Sc3S4 in C2/m, No. 12 by r2SCAN -> ω_max 355 1/cm, average phonon frequency 232 1/cm, Debye temperature from the first moment of the phonon density of states 444 K, width of the widest forbidden frequency range between phonon bands 0 1/cm, zero-point energy 43.1 meV per atom, specific heat cv at 298 K 0.594 J/g·K
strontium dialuminate in Pmn2_1, No. 31 by r2SCAN -> ω_max 978 1/cm, highest longitudinal-optic mode frequency at the Brillouin zone centre 978 1/cm, average phonon frequency 455 1/cm, Debye temperature from the first moment of the phonon density of states 873 K, width of the widest forbidden frequency range between phonon bands 35 1/cm, zero-point energy 84.6 meV per atom
InSb-IV in Cmcm by r²SCAN+rVV10 -> ω_max 153 1/cm, average phonon frequency 86 1/cm, Debye temperature from the first moment of the phonon density of states 166 K, width of the widest forbidden frequency range between phonon bands 0 1/cm, zero-point energy 16.0 meV per atom, specific heat cv at 298 K 0.207 J/g·K; vs measured: InSb (F-43m): Debye temperature 202 K
AgOF in P-1, No. 2 by r2SCAN -> ω_max 1412 1/cm, average phonon frequency 211 1/cm, Debye temperature from the first moment of the phonon density of states 404 K, width of the widest forbidden frequency range between phonon bands 1061 1/cm, zero-point energy 39.2 meV per atom, specific heat cv at 298 K 0.472 J/g·K